Calculations on the P_Si–Ge_Si center in alpha-quartz silicon(IV) oxide (charge +1, atom: O with 1 P at 1.53 Å and 1 Ge at 1.80 Å, 1.5 Å from the defect) with HSE06 ΔSCF on r2SCAN geometries (remark: such values missed their lab check) yield an O 1s binding energy shift with respect to the pristine bulk of 2.20 eV. Calculations on an O atom (in ClMoO2; bonded to Mo, and to Y of the surface; one of 2 alike) of the adsorbed product of the step O-H* + MoO2Cl2 → O-MoO2Cl* + HCl on hydroxylated bixbyite Y2O3(111) surface with 3.1 bridging OH groups per nm² (coverage 0.52 per nm²) with r2SCAN ΔSCF on r2SCAN+rVV10 geometries (remark: not checked against measurements; the product may have lower forms; less sure, as electrons probably drifted into a level that the hole pulls down) yield an EB(O 1s) − EB(O 1s, O bonded to Mo in MoO2Cl2 gas) of -2.66 eV and a screening contribution to the O 1s binding energy shift with respect to O bound to Mo in gaseous MoO2Cl2 of -1.24 eV.